Simulation summary

Within optB88-vdW//rev-vdW-DF2, Ni(CO)4 on Al/Ni-terminated NiAl(110) in the presence of preadsorbed CO (4.3 × 10¹⁴ cm⁻²) (0.94 nm² cell) (remark: the same calculation in rev-vdW-DF2 missed its lab check on clean surfaces; an adsorbed state may be short-lived; it may split as it lands) is found to have an adsorption energy (negative if bound) of -0.52 eV and a change in adsorption energy from the clean surface (positive if weaker) of 0.05 eV.

The etch step (*Si)(*SiF)2SiF + H(g) → (*SiF)2SiHF + *Si• (H• breaking the Si-Si back bond) on F-terminated Si(110) (one F per surface Si atom) (1.25 nm² cell) was studied in rev-vdW-DF2//r2SCAN+rVV10 (remark: not checked against measurements), where its reaction energy (from the separated reactants to the product) equals -1.05 eV.

A top Hf atom (originally bonded to 5 O) carrying 2 acnac (the surface has 2 H on its O atoms; acnac = 4-iminopent-2-en-2-olate) on bare amorphous HfO2 (1.19 nm² cell) was studied in r2SCAN+rVV10 (remark: a state may be metastable; one patch of a glass that a learned potential made), where its Bader charge of the Hf atom equals 2.73 e, its total Bader charge of the ligands equals -1.36 e, its outward displacement of the Hf atom equals 0.34 Å, its length of the Hf atom's shortest bond to the surface equals 2.04 Å and its number of the Hf atom's remaining bonds to the surface equals 5.

Within r2SCAN + Landauer transport, the asymmetric 52.2° grain boundary (3 -4 0)/(2 -11 10) (Σ75) in fcc Rh (remark: this method missed its lab check) is found to have a specific resistance of 0.414 fΩ m², a mean electron reflection probability (incident from the (3 -4 0) grain) of 49.3 %, a mean electron reflection probability (incident from the (2 -11 10) grain) of 48.8 % and a Landauer conductance per area of 1.186 ×10¹⁵ S/m².